InBN2 (I-42d) by PBEsol on HSE06 bands + SOC => direction-averaged μ_e at room temperature 284.3 cm² V⁻¹ s⁻¹, electron mobility in the ab plane at room temperature 316.6 cm² V⁻¹ s⁻¹, c-axis component of the electron mobility tensor at room temperature 219.7 cm² V⁻¹ s⁻¹, hole mobility at room temperature averaged over x, y and z 61.18 cm² V⁻¹ s⁻¹, 300 K ab-plane hole mobility μ_h 66.68 cm² V⁻¹ s⁻¹, mobility of holes in the c direction at room temperature 50.18 cm² V⁻¹ s⁻¹
Ga3PAs2 (P3m1) by PBEsol on HSE06 bands + SOC => direction-averaged μ_e at room temperature 4168 cm² V⁻¹ s⁻¹, electron mobility in the ab plane at room temperature 4290 cm² V⁻¹ s⁻¹, c-axis component of the electron mobility tensor at room temperature 3924 cm² V⁻¹ s⁻¹, μ_e along the stress axis at room temperature 3924 cm² V⁻¹ s⁻¹, average electron mobility perpendicular to the stress at room temperature 4290 cm² V⁻¹ s⁻¹, hole mobility at room temperature averaged over x, y and z 532.1 cm² V⁻¹ s⁻¹